HSE06 on r2SCAN geometries predicts that an O vacancy holding two H (charge +1; as two H on metals; the missing O was bonded to 2 Ga and 2 Zn; nearest metals Ga at 1.8 Å, Zn at 2.1 Å, Ga at 2.7 Å, Zn at 3.0 Å and Zn at 3.6 Å) in amorphous InGaZnO4 of low density (5.24 g/cm³) (remark: not checked against measurements; a learned potential made the glass; the structure isn't a minimum in HSE06; this form is never the stable one in HSE06) has a root-mean-square width of the entire electron spin resonance spectrum arising from indium, gallium and hydrogen hyperfine interactions of 17.9 mT, a standard deviation of the complete electron paramagnetic resonance line shape from hyperfine coupling to all indium, gallium and hydrogen nuclei but the single largest contributor of 6.2 mT and an effective fraction of the ~170-atom cell over which the spin is delocalised (participation ratio) of 0.028.
transition-state theory on HSE06-D3(BJ)//r2SCAN+rVV10 predicts that (benzene)(1,3-cyclohexadiene)ruthenium adsorbed on amorphous SiO2 with 4.1 OH per nm² (1.45 nm² cell) (remark: not checked against measurements; one patch of a glass that a learned potential made; the slab has a lower form) has an Arrhenius activation energy of molecular desorption at 250 °C of 1.06 eV, a log10 of the rate constant for non-dissociative desorption in s⁻¹ at 150 °C of 5.3, a log10 of the rate constant for non-dissociative desorption in s⁻¹ at 250 °C of 7.7, a log10 of the rate constant for non-dissociative desorption in s⁻¹ at 350 °C of 9.3 and a log10 of the rate constant for non-dissociative desorption in s⁻¹ at 450 °C of 10.5.